DFT results

At the PBEsol level, Ga(i) migration in alpha-quartz GeO2 (path: the lowest for long-range travel along one line, charge +3) (remark: a rival form or path lies close; not checked against measurements) shows a pressure derivative of the migration barrier, dE_m/dP of -2.0 Å³, a rate of change of the diffusion barrier with equibiaxial tensile strain in the (001) plane of -3 meV/%, a (∂Em/∂ε)_min over orientations, uniaxial stress along [100], tension positive of -12 meV/% and a (∂Em/∂ε)_max over orientations, uniaxial stress along [100], tension positive of 21 meV/%. At the HSE06 level, V(O)-mediated S(O) diffusion in cassiterite (SnO2) (path: the lowest for long-range travel along one line, charge +2) (remark: a rival form or path lies close; not checked against measurements) shows a pressure derivative of the migration barrier, dE_m/dP of -0.4 Å³, a rate of change of the diffusion barrier with equibiaxial tensile strain in the (001) plane of 80 meV/%, a (∂Em/∂ε)_min over orientations, uniaxial stress along [100], tension positive of -64 meV/% and a (∂Em/∂ε)_max over orientations, uniaxial stress along [100], tension positive of 97 meV/%. At the HSE06 level, Ru(i) migration in anatase TiO2 in I41/amd, #141 (path: the lowest for long-range travel, charge +4) (remark: a rival form or path lies close; not checked against measurements) shows a pressure derivative of the migration barrier, dE_m/dP of -1.3 Å³. At the PBEsol level, V(Y)-mediated Sc(Y) diffusion in cubic Y2O3 (path: the lowest for long-range travel, charge -3) (remark: a rival form or path lies close; not checked against measurements) shows a pressure derivative of the migration barrier, dE_m/dP of 10.0 Å³, a lowest slope of migration energy vs. tensile biaxial strain in the (001) plane among hop orientations of -188 meV/%, a highest slope of migration energy vs. tensile biaxial strain in the (001) plane among hop orientations of 19 meV/%, a (∂Em/∂ε)_min over orientations, uniaxial stress along [110], tension positive of -99 meV/% and a (∂Em/∂ε)_max over orientations, uniaxial stress along [110], tension positive of 48 meV/%. According to r2SCAN, Pt(i) migration in alpha-Al2O3 in R-3c, #167 (path: the lowest for long-range travel, charge 0) (remark: depends on the cell's size; a rival form or path lies close; not checked against measurements) has a pressure derivative of the migration barrier, dE_m/dP of -0.7 Å³, a rate of change of the diffusion barrier with equibiaxial tensile strain in the (001) plane of -41 meV/%, a (∂Em/∂ε)_min over orientations, uniaxial stress along [100], tension positive of -60 meV/% and a (∂Em/∂ε)_max over orientations, uniaxial stress along [100], tension positive of 22 meV/%. According to r2SCAN, Li(i) migration in rhombohedral AlLaO3 in R-3c, #167 (path: the lowest for long-range travel, charge +1) (remark: rough, as the host's stress is far from linear; depends on the cell's size; not checked against measurements) has a pressure derivative of the migration barrier, dE_m/dP of 2.8 Å³, a rate of change of the diffusion barrier with equibiaxial tensile strain in the (001) plane of -154 meV/%, a (∂Em/∂ε)_min over orientations, uniaxial stress along [100], tension positive of -252 meV/% and a (∂Em/∂ε)_max over orientations, uniaxial stress along [100], tension positive of 74 meV/%. At the r2SCAN level, K(i) migration in cubic BN (path: the lowest for long-range travel, charge +1) (remark: a rival form or path lies close; not checked against measurements) shows a pressure derivative of the migration barrier, dE_m/dP of 2.2 Å³, a lowest slope of migration energy vs. tensile biaxial strain in the (001) plane among hop orientations of -118 meV/%, a highest slope of migration energy vs. tensile biaxial strain in the (001) plane among hop orientations of -19 meV/%, a (∂Em/∂ε)_min over orientations, uniaxial stress along [110], tension positive of -266 meV/% and a (∂Em/∂ε)_max over orientations, uniaxial stress along [110], tension positive of 180 meV/%. At the HSE06 level, V(O)-mediated N(O) diffusion in wurtzite BeO in P63mc, #186 (path: the lowest for long-range travel within one plane, charge -1) (remark: a rival form or path lies close; not checked against measurements) shows a pressure derivative of the migration barrier, dE_m/dP of 4.6 Å³, a rate of change of the diffusion barrier with equibiaxial tensile strain in the (001) plane of -140 meV/%, a (∂Em/∂ε)_min over orientations, uniaxial stress along [100], tension positive of -84 meV/% and a (∂Em/∂ε)_max over orientations, uniaxial stress along [100], tension positive of 10 meV/%. At the RPBE level, V(Au)-mediated Mg(Au) diffusion in fcc Au (path: the lowest for long-range travel) (remark: a rival form or path lies close; the same calculation in PBEsol missed its lab check) shows a pressure derivative of the migration barrier, dE_m/dP of 3.7 Å³, a lowest slope of migration energy vs. tensile biaxial strain in the (111) plane among hop orientations of -19 meV/%, a highest slope of migration energy vs. tensile biaxial strain in the (111) plane among hop orientations of -14 meV/%, a (∂Em/∂ε)_min over orientations, uniaxial stress along [100], tension positive of -43 meV/% and a (∂Em/∂ε)_max over orientations, uniaxial stress along [100], tension positive of 20 meV/%. At the r2SCAN level, Cd migration by the vacancy mechanism in CaF2 in Fm-3m (path: the lowest for long-range travel, on Ca's site, paired with a vacancy of Ca, charge -2) (remark: a rival form or path lies close; not checked against measurements) shows a pressure derivative of the migration barrier, dE_m/dP of 10.5 Å³, a lowest slope of migration energy vs. tensile biaxial strain in the (001) plane among hop orientations of -163 meV/%, a highest slope of migration energy vs. tensile biaxial strain in the (001) plane among hop orientations of 17 meV/%, a (∂Em/∂ε)_min over orientations, uniaxial stress along [110], tension positive of -59 meV/% and a (∂Em/∂ε)_max over orientations, uniaxial stress along [110], tension positive of 68 meV/%. At the r2SCAN level, Ga(i) migration in zinc blende InP (path: the lowest for long-range travel, charge +3) (remark: this method missed its lab check) shows a pressure derivative of the migration barrier, dE_m/dP of 9.7 Å³, a lowest slope of migration energy vs. tensile biaxial strain in the (001) plane among hop orientations of -58 meV/%, a highest slope of migration energy vs. tensile biaxial strain in the (001) plane among hop orientations of 3 meV/%, a (∂Em/∂ε)_min over orientations, uniaxial stress along [110], tension positive of -29 meV/% and a (∂Em/∂ε)_max over orientations, uniaxial stress along [110], tension positive of 24 meV/%. At the r2SCAN level, Br(i) migration in wurtzite ZnO in P63mc, #186 (path: the lowest for long-range travel, charge -1) (remark: a rival form or path lies close; not checked against measurements) shows a pressure derivative of the migration barrier, dE_m/dP of -5.5 Å³, a rate of change of the diffusion barrier with equibiaxial tensile strain in the (001) plane of -30 meV/%, a (∂Em/∂ε)_min over orientations, uniaxial stress along [100], tension positive of -25 meV/% and a (∂Em/∂ε)_max over orientations, uniaxial stress along [100], tension positive of 25 meV/%. At the PBEsol level, Se migration by the vacancy mechanism in CuAu-I ordered InGaAs2 in P-4m2 (an ordered alloy, path: the lowest for long-range travel within one plane, on As's site, paired with a vacancy of As, charge +2) (remark: the pair may not be bound; a rival form or path lies close; not checked against measurements) shows a pressure derivative of the migration barrier, dE_m/dP of 7.9 Å³, a rate of change of the diffusion barrier with equibiaxial tensile strain in the (001) plane of -125 meV/%, a smallest (signed) strain coefficient of the migration barrier over all orientations, uniaxial tension along tetragonal [100] of -86 meV/% and a maximum strain derivative of the migration barrier over orientations, for tensile strain under uniaxial stress along [100] of the tetragonal cell of -28 meV/%. According to PBEsol, P(i) migration in cubic BAs in F-43m, #216 (path: the lowest for long-range travel, charge +1) (remark: a rival form or path lies close; not checked against measurements) has a pressure derivative of the migration barrier, dE_m/dP of -5.2 Å³, a lowest slope of migration energy vs. tensile biaxial strain in the (001) plane among hop orientations of 25 meV/%, a highest slope of migration energy vs. tensile biaxial strain in the (001) plane among hop orientations of 125 meV/%, a (∂Em/∂ε)_min over orientations, uniaxial stress along [110], tension positive of -105 meV/% and a (∂Em/∂ε)_max over orientations, uniaxial stress along [110], tension positive of 129 meV/%. At the PBEsol level, V(N)-mediated P(N) diffusion in θ-TaN in P-6m2, #187 (path: the lowest for long-range travel within one plane) (remark: a rival form or path lies close; a doubtful electronic state; not checked against measurements) shows a pressure derivative of the migration barrier, dE_m/dP of 1.1 Å³, a rate of change of the diffusion barrier with equibiaxial tensile strain in the (001) plane of -86 meV/%, a (∂Em/∂ε)_min over orientations, uniaxial stress along [100], tension positive of -70 meV/% and a (∂Em/∂ε)_max over orientations, uniaxial stress along [100], tension positive of 50 meV/%. At the HSE06 level, S(i) migration in MgO in Fm-3m, #225 (path: the lowest for long-range travel within one plane, charge +2) (remark: a rival form or path lies close; not checked against measurements) shows a pressure derivative of the migration barrier, dE_m/dP of -2.7 Å³, a lowest slope of migration energy vs. tensile biaxial strain in the (001) plane among hop orientations of -110 meV/%, a highest slope of migration energy vs. tensile biaxial strain in the (001) plane among hop orientations of 112 meV/%, a (∂Em/∂ε)_min over orientations, uniaxial stress along [110], tension positive of -81 meV/% and a (∂Em/∂ε)_max over orientations, uniaxial stress along [110], tension positive of 136 meV/%.